First-principles data

Within DD-PBE0 on HSE06 geometries, O_N-O_N in w-AlN (charge +1, spin 1/2, about Cs symmetry, nucleus: Al with 3 N at 1.88 to 1.91 Å and 1 O at 1.98 Å, 2.96 Å from the atom with the most spin, mean of 2 alike) (remark: this charge is never the stable one; the isotropic part lacks core polarization) is found to have a ²⁷Al isotropic hyperfine coupling constant of 32.6 MHz and a ²⁷Al anisotropic hyperfine constant b (A∥ = a + 2b) of 7.71 MHz.
O_i-Cl_O in corundum (Al2O3) (charge 0, spin 1/2, about C1 symmetry, nucleus: Al with 4 O at 1.77 to 1.85 Å and 1 Cl at 2.28 Å, 2.93 Å from the atom with the most spin) was studied in r2SCAN on HSE06 geometries (remark: this charge is never the stable one; the isotropic part lacks core polarization), where its ²⁷Al isotropic hyperfine coupling constant equals -15.8 MHz and its ²⁷Al anisotropic hyperfine constant b (A∥ = a + 2b) equals 0.83 MHz.
Within PBEsol on HSE06 geometries, F_O-Al_Ge in hexagonal GeO2 (charge +1, spin 1/2, about C1 symmetry, nucleus: Al with 3 O at 1.68 to 1.82 Å and 1 F at 1.77 Å, part of the defect, 1.82 Å from the atom with the most spin) (remark: HSE06, which gave the structure, may spread the hole too far; the isotropic part lacks core polarization) is found to have a ²⁷Al isotropic hyperfine coupling constant of -26.7 MHz and a ²⁷Al anisotropic hyperfine constant b (A∥ = a + 2b) of 0.46 MHz.
Within DFT-HSE06, Al on Ga's site next to interstitial F in wurtzite GaN [P63mc] (charge 0, spin 1/2, about Cs symmetry, nucleus: Al with 1 F at 1.72 Å and 3 N at 1.87 to 1.88 Å, part of the defect, 3.11 Å from the atom with the most spin) (remark: this charge is never the stable one; the isotropic part lacks core polarization) is found to have a ²⁷Al isotropic hyperfine coupling constant of -2.79 MHz and a ²⁷Al anisotropic hyperfine constant b (A∥ = a + 2b) of 0.65 MHz.
Al_Si-Al_Si in tetragonal ZrSiO4 [I41/amd, #141] (charge -1, spin 1/2, about Cs symmetry, nucleus: Al with 4 O at 1.73 Å, part of the defect, 3.3 Å from the atom with the most spin) was studied in PBEsol on HSE06 geometries (remark: this charge is never the stable one; the isotropic part lacks core polarization), where its ²⁷Al isotropic hyperfine coupling constant equals -5.82 MHz and its ²⁷Al anisotropic hyperfine constant b (A∥ = a + 2b) equals 0.28 MHz.
H_i-Al_Hf in ferroelectric orthorhombic HfO2 (charge +1, spin 1/2, about C1 symmetry, nucleus: Al with 5 O at 1.85 to 1.97 Å and 1 H at 2.12 Å, part of the defect, 2.47 Å from the atom with the most spin) was studied in r2SCAN on HSE06 geometries (remark: a lower, rearranged state exists; the electron may be partly the host's own; the isotropic part lacks core polarization), where its ²⁷Al isotropic hyperfine coupling constant equals -7.70 MHz and its ²⁷Al anisotropic hyperfine constant b (A∥ = a + 2b) equals 0.69 MHz.